Simulation summary

Compound; Symmetry; Case; Method; Remark; Result
zincblende Si₀.₅Ge₀.₅; No. 216; vanadium in an interstitial position, an ordered alloy, charge +1, spin 2, about Td symmetry, nucleus: Ge with 4 Si at 2.38 to 2.40 Å, 4.89 Å from the atom with the most spin, mean of 4 alike; r²SCAN on HSE06 geometries; "the ground state is unsure; a mean over unlike nuclei or directions; the isotropic part lacks core polarization"; "isotropic ⁷³Ge hyperfine constant -3.36 MHz; ⁷³Ge anisotropic hf coupling A_aniso (A∥ = A_iso + 2A_aniso) -0.14 MHz"
wurtzite GaN; No. 186; nitrogen–boron complex (Nᵢ–B_Ga), charge 0, Cs symmetry, local vibrational mode: the highest of 10, an asymmetric N-N-B stretch; r2SCAN; -; "change in harmonic vibrational frequency on ¹⁵N labelling of the ¹⁴N atom of the defect -26.3 1/cm; harmonic vibrational frequency shift on substituting ¹⁰B for the defect's ¹¹B 6.7 1/cm; ¹⁴N → ¹⁵N isotope shift of the harmonic frequency for an N atom 1.36 Å from the defect N atom -12.3 1/cm"